Simulation summary

Compound & System & Theory & Remark & Arrhenius desorption energy E$_{des}$ of the gaseous product, T = 250 °C [eV] & log10 of the product desorption prefactor in s⁻¹ (250 °C) & log10 k in s⁻¹ for the product desorption step at 250 °C \\
\hline
amorphous SiO$_2$ film surface with an areal OH density of 4.1/nm² & reaction [C4H9O3P]H* + Hf(NMe2)4 → [C4H9O3P]Hf(NMe2)3* + HNMe2 (Hf(NMe2)4 = tetrakis(dimethylamido)hafnium) at a full inhibitor layer of butylphosphonic acid (bound by BuPO3H2 + OH* → PC4H10O3* + H2O; 3.4 per nm²), 1.45 nm² cell, gas at 10 Pa & transition-state theory on r2SCAN+rVV10 & not checked against measurements; a chelated product may be lower; one patch of a glass that a learned potential made; the slab has a lower form; with estimated vibrations & 0.54 & 16.8 & 11.6 \\